anti-K2NiF4-type Bi2Ca4O, shear strain of +1.5% between the [100] and [001] directions
functional: EV93
remark: doubtful
mean electronic relative permittivity: 11.37
long-wavelength refractive index (mean over directions): 3.372

Ba4S5Se3Si2 (P1)
functional: PBEsol
mean electronic relative permittivity: 5.508
long-wavelength refractive index (mean over directions): 2.347

NiO6SeSr (P312)
functional: LDA
remark: doubtful
mean electronic relative permittivity: 5.808
long-wavelength refractive index (mean over directions): 2.410

SrTa2SO5 (Cm)
functional: r2SCAN
mean electronic relative permittivity: 4.282
long-wavelength refractive index (mean over directions): 2.069